Simulation summary

formula & space group & functional & result \\
\hline
Na$_{2}$MnBr$_{2}$Cl$_{2}$ & Cmmm & r2SCAN+U+rVV10 shifted to the HSE06 gap & n$_{a}$(589 nm) 1.76; index of refraction along b at a wavelength of 589 nm 1.74; refractive index for 589 nm light polarised parallel to the c-axis 1.77 \\
C$_{6}$H$_{20}$I$_{4}$N$_{2}$O$_{2}$Pb & P2$_{1}$/c & r2SCAN+rVV10 shifted to the HSE06 gap & refractive index along a* (λ = 589 nm) 2.08; refractive index for 589 nm light polarised parallel to the c-axis 2.18; index of refraction along b at a wavelength of 589 nm 2.21 \\
C$_{18}$H$_{28}$N$_{2}$O$_{9}$ & C2 & r2SCAN+rVV10 shifted to the HSE06 gap & refractive index at 589 nm for light polarized nearly perpendicular to the ab plane 1.60; index of refraction along b at a wavelength of 589 nm 1.72; refractive index at 589 nm for light polarized at 9° to a 1.74 \\
MgHgBr$_{2}$ & R$\bar{3}$m & r2SCAN+rVV10 shifted to the HSE06 gap & RI at 589 nm (polarization ⊥ c) 2.28; refractive index for 589 nm light polarised parallel to the c-axis 1.96 \\
KGd$_{2}$CuSe$_{4}$ & Cmcm & r2SCAN+rVV10 shifted to the HSE06 gap & n$_{a}$(589 nm) 2.81; index of refraction along b at a wavelength of 589 nm 2.74; refractive index for 589 nm light polarised parallel to the c-axis 2.86 \\
Ba$_{2}$CoBr$_{6}$ & P2$_{1}$/c & r2SCAN+U+rVV10 shifted to the HSE06 gap & refractive index at 589 nm for light polarized at 13° to a 1.92; index of refraction along b at a wavelength of 589 nm 1.93; n(589 nm) at 46° from c 1.94 \\
BiCuPdTe$_{3}$ & P2$_{1}$2$_{1}$2$_{1}$ & r2SCAN shifted to the HSE06 gap + SOC & n$_{a}$(589 nm) 3.91; index of refraction along b at a wavelength of 589 nm 3.77; refractive index for 589 nm light polarised parallel to the c-axis 3.78 \\
Sr$_{2}$AsN$_{2}$ & C2/m & r2SCAN shifted to the HSE06 gap & index of refraction along b at a wavelength of 589 nm 2.25; n(589 nm) at 10° from c 3.10; refractive index at 589 nm nearly normal to the bc plane 3.75 \\